Computed values

MoOCl4 adsorbed on Mo(321) by detailed balance with unit sticking on rev-vdW-DF2 (remark: this method missed its lab check on binding energies) => log10 of the desorption rate constant in s⁻¹ at 200 °C -54.7, log10 of the desorption rate constant in s⁻¹ at 300 °C -42.1, log10 of the desorption rate constant in s⁻¹ at 400 °C -33.3
CH<sub>4</sub> on Ni(111) by detailed balance with unit sticking on optB88-vdW//rev-vdW-DF2 (remark: the same calculation in rev-vdW-DF2 missed its lab check on binding energies) => log10 of the desorption rate constant in s⁻¹ at 200 °C 11.0, log10 of the desorption rate constant in s⁻¹ at 300 °C 11.1, log10 of the desorption rate constant in s⁻¹ at 400 °C 11.2